DFT results

[GW (G0W0@HSE06)] trigonal indium sesquiselenide (space group P-3m1, trigonal): computed band gap = 0.93 eV; vs measured: In2Se3 (phase not stated): band gap = 1.3 eV
[HSE06] hexagonal erbium trihydroxide (space group P63/m, hexagonal) (remark: 4f levels left out): computed band gap = 5.51 eV
[r2SCAN] orthorhombic Al1 Na1 O4 Pt1 (space group Imma, orthorhombic): computed band gap = 2.34 eV
[HSE06] monoclinic Bi1 Cl1 Hg1 O2 (space group P21/m, monoclinic): computed band gap = 3.12 eV
[r2SCAN] orthorhombic Al1 Fe14 Mo1 (space group Cmmm, orthorhombic): computed band gap = 0.00 eV
[r2SCAN] rhombohedral Ce3 O8 Pu1 (space group R-3m, rhombohedral): computed band gap = 0.97 eV
[r2SCAN] rhombohedral I1 Mg3 O6 (space group R-3, rhombohedral): computed band gap = 1.59 eV
[r2SCAN] MnFePtGa (space group Imm2): computed band gap = 0.00 eV
[HSE06] rhombohedral Fr1 Se2 Y1 (space group R-3m, rhombohedral): computed band gap = 2.61 eV
[r2SCAN] monoclinic Cd1 Hf1 O5 Si1 (space group C2/c, monoclinic): computed band gap = 3.56 eV
[r2SCAN] tetragonal Ir5 Mg2 Si2 Sn1 (space group P4/mbm, tetragonal): computed band gap = 0.00 eV
[HSE06] monoclinic strontium hafnium sulfide (space group C2/m, monoclinic): computed band gap = 1.93 eV
[HSE06] orthorhombic K4 P2 S8 Sr1 (space group Ibam, orthorhombic): computed band gap = 4.04 eV
[HSE06] monoclinic In1 O6 Sr2 U1 (space group P21/c, monoclinic): computed band gap = 3.90 eV
[HSE06] orthorhombic Mo1 O6 Sr2 V1 (space group Fmm2, orthorhombic): computed band gap = 1.11 eV
[HSE06] L11 PdPt (space group R-3m, rhombohedral): computed band gap = 0.00 eV
[HSE06] CuPdPtSe4 (space group Imma): computed band gap = 0.00 eV
[r2SCAN] hexagonal In1 Pt1 (space group P63/mmc, hexagonal): computed band gap = 0.00 eV
[HSE06] YAgW2O8 (space group C2/m): computed band gap = 4.52 eV
[HSE06] monoclinic Au2 Cs2 Hg1 (space group C2/c, monoclinic): computed band gap = 0.12 eV
[r2SCAN] Ra3SrCa2Mo2O12 (space group P-4m2): computed band gap = 2.49 eV
[HSE06] orthorhombic Ge1 La1 N1 Rh2 (space group Cmcm, orthorhombic): computed band gap = 0.00 eV
[r2SCAN] tetragonal Ac4 Cd1 Mg3 (space group P4/mmm, tetragonal): computed band gap = 0.00 eV
[HSE06] hexagonal H1 Lu1 Se1 (space group P-6m2, hexagonal): computed band gap = 2.17 eV
[r²SCAN+rVV10] monoclinic K2 Sb1 Se4 Y1 (space group P2/m, monoclinic): computed band gap = 1.68 eV
[r2SCAN] Hf2TiIrAu2Al3 (space group Amm2): computed band gap = 0.00 eV
[HSE06] monoclinic Ag1 Au1 S3 (space group P21/c, monoclinic): computed band gap = 1.68 eV
[HSE06] monoclinic In6 Ir1 Rh5 (space group P2/m, monoclinic): computed band gap = 0.00 eV
[r2SCAN] orthorhombic Al1 F6 In3 (space group Immm, orthorhombic): computed band gap = 3.05 eV
[r2SCAN] hexagonal Ca1 Ni6 P4 (space group P-6m2, hexagonal): computed band gap = 0.00 eV
[HSE06] triclinic C18H16O5S (space group P-1, triclinic): computed band gap = 3.28 eV
[r2SCAN] Ti4Rh15Sn (space group P4/mmm): computed band gap = 0.00 eV